{"compound": "YCrTiO5", "space_group": "Pbam, orthorhombic", "method": "r2SCAN+U", "elastic constant C11 [GPa]": 204, "elastic constant C12 [GPa]": 122, "elastic constant C13 [GPa]": 138, "elastic constant C22 [GPa]": 350, "elastic constant C23 [GPa]": 115, "elastic constant C33 [GPa]": 318}
{"compound": "Td-NbIrTe4", "space_group": "Pmn21", "method": "r2SCAN+rVV10", "elastic constant C11 [GPa]": 113, "elastic constant C12 [GPa]": 37.4, "elastic constant C13 [GPa]": 20.9, "elastic constant C22 [GPa]": 114, "elastic constant C23 [GPa]": 19.0, "elastic constant C33 [GPa]": 37.5}
{"compound": "ordered ScSe0.8S0.2", "space_group": "Immm, orthorhombic", "method": "r²SCAN", "elastic constant C11 [GPa]": 151, "elastic constant C12 [GPa]": 28.9, "elastic constant C13 [GPa]": 91.1, "elastic constant C22 [GPa]": 211, "elastic constant C23 [GPa]": 33.6, "elastic constant C33 [GPa]": 148}
{"compound": "C20H34N6NiO4", "space_group": "P-1", "method": "r2SCAN+rVV10", "elastic constant C24 [GPa]": 1.5, "elastic constant C25 [GPa]": 0.2, "elastic constant C26 [GPa]": -2.0, "elastic constant C34 [GPa]": -4.2, "elastic constant C35 [GPa]": 18.3, "elastic constant C36 [GPa]": -2.1}
{"compound": "TlAgSe", "space_group": "Pnma, orthorhombic", "method": "r²SCAN", "elastic constant C44 [GPa]": 21.9, "elastic constant C55 [GPa]": 14.0, "elastic constant C66 [GPa]": 13.8}
{"compound": "Sr2MnSn2O8", "space_group": "C2/m", "method": "r2SCAN+U", "elastic constant C46 [GPa]": -6.5}
{"compound": "SrAsF5", "space_group": "Pbcm, orthorhombic", "method": "r²SCAN", "elastic constant C44 [GPa]": 34.6, "elastic constant C55 [GPa]": 29.1, "elastic constant C66 [GPa]": 13.1}
{"compound": "MgGaAlS4", "space_group": "Imma, orthorhombic", "method": "r²SCAN", "elastic constant C44 [GPa]": 65.7, "elastic constant C55 [GPa]": 60.9, "elastic constant C66 [GPa]": 29.6}
{"compound": "Pd4Pt2Cu3", "space_group": "C2/m, monoclinic", "method": "r²SCAN", "elastic constant C11 [GPa]": 291, "elastic constant C12 [GPa]": 151, "elastic constant C13 [GPa]": 143, "elastic constant C22 [GPa]": 299, "elastic constant C23 [GPa]": 158, "elastic constant C33 [GPa]": 247}
{"compound": "La8CoSn2", "space_group": "C2/m, monoclinic", "method": "r²SCAN", "elastic constant C46 [GPa]": 0.8}
{"compound": "Ca2Zn2Ga", "space_group": "C2/m, monoclinic", "method": "r²SCAN", "elastic constant C44 [GPa]": 34.0, "elastic constant C55 [GPa]": 22.5, "elastic constant C66 [GPa]": 30.2, "elastic constant C15 [GPa]": 0.7, "elastic constant C25 [GPa]": 1.4, "elastic constant C35 [GPa]": 2.5}
{"compound": "La2IrSi2", "space_group": "C2/m", "method": "r²SCAN", "elastic constant C46 [GPa]": -5.8}
{"compound": "silver arsenate", "space_group": "C2/c, monoclinic", "method": "r²SCAN", "elastic constant C11 [GPa]": 67.3, "elastic constant C12 [GPa]": 63.2, "elastic constant C13 [GPa]": 68.5, "elastic constant C22 [GPa]": 96.9, "elastic constant C23 [GPa]": 88.0, "elastic constant C33 [GPa]": 138}
{"compound": "SrCa12", "space_group": "I4/mmm, tetragonal", "method": "r²SCAN", "elastic constant C11 [GPa]": 29.9, "elastic constant C12 [GPa]": 9.4, "elastic constant C13 [GPa]": 9.9, "elastic constant C33 [GPa]": 26.3, "elastic constant C44 [GPa]": 6.7, "elastic constant C66 [GPa]": 5.9}
{"compound": "MgV2O5", "space_group": "Cmcm, orthorhombic", "method": "r2SCAN+U", "elastic constant C44 [GPa]": 38.4, "elastic constant C55 [GPa]": 89.9, "elastic constant C66 [GPa]": 16.1}
{"compound": "Pb3Fe2(PO4)4", "space_group": "P2_1/c, monoclinic", "method": "r2SCAN+U", "elastic constant C46 [GPa]": -0.5}